DFT results

[HSE06 on r2SCAN geometries] reduced-density amorphous InGaZnO4 (ρ = 4.75 g cm⁻³), O atom (bonded to 1 In and 2 Ga; 3.45 Å from the defect) at interstitial H (charge -1; as a hydroxyl; nearest metals In at 2.5 Å, Zn at 2.5 Å, In at 2.8 Å, Ga at 2.9 Å and In at 3.0 Å) (remark: such values missed their lab check; a learned potential made the glass; metals trap two of the electrons, and in HSE06 such forms are almost never as stable as charge +1): oxygen-17 quadrupolar coupling C_Q = 5.42 MHz